DFT results

Within PBE0-D3(BJ)//ωB97X-D3(BJ), the W⁺ + NH3 + 2e⁻ product channel in the electron ionization of gas-phase W(NH3) (remark: not checked against measurements) is found to have a minimum energy thermochemically required for the reaction at 0 K of 8.58 eV.
gaseous SiH2(OH)⁺ (singlet, cation of: dihydrido(hydroxo)silicon) was studied in ωB97X-D3(BJ), where its Si partial atomic charge (Hirshfeld) equals 0.89 e, its net Hirshfeld charge on each monatomic H ligand of the central Si equals 0.04 e and its OH group charge (Hirshfeld) equals 0.05 e.